Formula & System & Method & Remark & BE(Co 2p3/2) relative to the Fermi edge with single-line experimental calibration [eV] \\
\hline
bare Co(0001) & surface Co atom (bonded to 9 Co, and to Cl of the adsorbate; level with the adsorbate-free surface's top heavy atom; one of 3 alike) beside the adsorbed product of the step HfCl4 → HfCl3* + Cl*, coverage 1.19 per nm² & RPBE ΔSCF on r2SCAN+rVV10 geometries & its lab check passed, but had no case like this; its calibration, in a metal, may not carry over; the product may have lower forms; about the mean of a spin-split line & 778.09 \\